Calculated properties

[a mean-field microkinetic model on RPBE//rev-vdW-DF2 (worse than guessing on published processes)] W((CH3)3CN)2(N(CH3)2)2/O3/H2 thermal ALD of W on W(110), doses: 10 Pa for 2 s then 100 Pa for 10 s then 100 Pa for 10 s, with 5 s purges (remark: this model missed its lab check; the model has no sink for the precursor's carbon, so any that stays limits growth; saturation is unsure, as dense layers rebuild the surface; no growth of W, with solid W17O47 favoured; that may be false, as this functional puts deposition too far uphill): net W GPC at 200 °C = 0.00 atoms/nm², net W GPC at 300 °C = 0.00 atoms/nm²